At the r2SCAN level, an O atom (bonded to 3 Ga; 3.09 Å from the defect) at an O vacancy (charge +2; the missing O was bonded to 3 Ga; nearest metals Ga at 2.0 Å, Ga at 2.2 Å, Ga at 2.4 Å, Zn at 3.1 Å and Ga at 3.1 Å) in amorphous Ga-Zn oxide (Ga:Zn = 2:1) (remark: such values missed their lab check; a learned potential made the glass) shows a quadrupole coupling C_Q of ¹⁷O of 6.08 MHz and a field-gradient asymmetry η of 0.39.
At the r2SCAN on r2SCAN+rVV10 geometries level, a Si atom (in H5NSi3; bonded to 2 H and N, and to 3 Co of the surface; one of 2 alike) of reacted trisilylamine (split into H8NSi3 (on Co) and H (on Co)) on uncovered (0001) face of cobalt (coverage 1.19 per nm²) (remark: other products may be lower) shows a Bader charge of Si (ground state) of 2.05 e, a Bader charge of Si (with the core hole, counting its charge) of 1.14 e, an adsorbate's gain of Bader electrons with the core hole (which overstates the charge transfer) of 1.18 and a range of the initial-state Si 2p3/2 shifts over the like atoms (highest less lowest) of 0.19 eV.
At the r2SCAN+rVV10 level, the band of the scissor of NH2 bonded to Al and Hf (one mode per cell) at the reacting site after the step N-H* + Hf(NEtMe)4 → N-Hf(NEtMe)3* + HNEtMe on AlN(101̄0) with all Al on-top sites singly occupied by NH₂ and all N on-top sites by H (0.9 nm² cell) (remark: not checked against measurements; noisy force constants; the product may have lower forms) shows an infrared intensity (per cell, field normal to the surface) of 0.3 km/mol.
At the HSE06 on r2SCAN geometries level, an O atom (neighbours Ga at 1.82 Å (which has 3 O), Zn at 1.86 Å (3 O), In at 2.24 Å (5 O); 2.65 Å from the defect) at an O vacancy holding one H (charge +1; as H on metal; the missing O was bonded to 2 Ga and 2 Zn; nearest metals Ga at 1.8 Å, Ga at 1.9 Å, Zn at 2.6 Å, Zn at 3.3 Å and Zn at 3.6 Å) in InGaZnO₄ (amorphous, low density, 5.24 g/cm³) (remark: such values missed their lab check; a learned potential made the glass) shows a quadrupole coupling C_Q of ¹⁷O of 5.87 MHz and a field-gradient asymmetry η of 0.67.
At the transition-state theory on optB88-vdW//r2SCAN+rVV10 level, the reaction O-H* + Mo(NMe2)4 → O-Mo(NMe2)3* + HNMe2 (Mo(NMe2)4 = tetrakis(dimethylamido)molybdenum) on a-TiO₂ with a surface OH coverage of 4.1 per nm² (1.46 nm² cell, gas at 10 Pa) (remark: not checked against measurements; one patch of a glass that a learned potential made) shows a Arrhenius activation energy of desorption of the gaseous product (250 °C) of 0.83 eV and a log10 of the rate constant of desorption of the gaseous product in s⁻¹ (250 °C) of 10.5.
At the PBEsol ΔSCF on r2SCAN+rVV10 geometries level, an In atom (bonded to 6 N) of gaseous tris(N,N'-diisopropylformamidinato)indium (In(iPr-fmd)3) (isolated molecule) (remark: its lab check passed, but lacked some of these elements; its calibration, in a metal, may not carry over) shows a core-level In 3d5/2 binding energy (from the vacuum level, calibrated to one measured line) of 449.13 eV.
At the r2SCAN on r2SCAN+rVV10 geometries level, an O atom (bonded to C, and to Ru of the surface) of intact adsorbed CF3COOH on Ru(0001) with a quarter monolayer of atomic oxygen adsorbed at hcp hollows in a (2×2) arrangement (coverage 0.99 per nm²) shows a Bader charge of O (ground state) of -1.18 e, a Bader charge of O (with the core hole, counting its charge) of -0.74 e and an adsorbate's gain of Bader electrons with the core hole (which overstates the charge transfer) of 0.64.
According to HSE06, a V_{Ti} center in antiferrodistortive STO (charge -3, spin 1/2, about C1 symmetry, nucleus: O with 2 Ti at 1.90 to 2.06 Å and 3 Sr at 2.68 to 2.83 Å, 5.12 Å from the atom with the most spin) (remark: this charge is never the stable one; some of the distortion may be the host's own) has a net p spin on the atom (in its PAW sphere) of 0.016 electrons.
According to rev-vdW-DF2, MoCl₅ on the (321) surface of molybdenum precovered with 10.8 hydrogen atoms per nm² (1.11 nm² cell) (remark: this method missed its lab check on clean surfaces; the layer rearranges into a higher form than its reference, and a lower one may exist; it may split as it lands; an adsorbed state may be short-lived) has a change in adsorption energy from the clean surface (positive if weaker) of 2.09 eV.
At the r2SCAN+rVV10 level, a Cl atom (in Cl3Zr; bonded to Zr; one of 3 alike) of reacted ZrCl4 (split into Cl3FZr (with F from the slab, on F) and Cl (on Si)) on F-terminated Si(100)-(2×1) (one F per dimer atom) (coverage 0.85 per nm²) (remark: other products may be lower) shows a bond length Cl-Zr of 2.33 Å and a height above the adsorbate-free surface's top heavy atom of 2.6 Å.
At the transition-state theory on ωB97M-V//r2SCAN+rVV10 level, the reaction O-H* + HfCl4 → O-HfCl3* + HCl at a full inhibitor layer of hexanethiol (bound by HexSH + OH* → C6H13S* + H2O; 4.2 per nm²) on a-HfO₂ with a surface OH coverage of 6.7 per nm² (1.19 nm² cell, gas at 10 Pa) (remark: not checked against measurements; from a constrained structure, not a true saddle; one patch of a glass that a learned potential made; the true top may be higher; with estimated vibrations) shows a log10 of the rate constant of the reaction from the adsorbed state in s⁻¹ (250 °C) of 0.6.
According to HSE06, a Ga_{N} center in gallium(III) nitride (GaN) (charge -1, spin 1/2, about Cs symmetry, nucleus: N with 4 Ga at 1.92 to 1.96 Å, 3.28 Å from the atom with the most spin, mean of 4 alike) has an isotropic ¹⁴N hyperfine coupling a of 17.0 MHz, an axial ¹⁴N hyperfine coupling b (A∥ = a + 2b) of 2.59 MHz, a quadrupole coupling eQVzz/h of ¹⁴N of -0.52 MHz, a field-gradient asymmetry η of 0.68, a net spin on the atom (in its Voronoi cell) of 0.054 electrons and a net s spin on the atom (in its PAW sphere) of 0.006 electrons.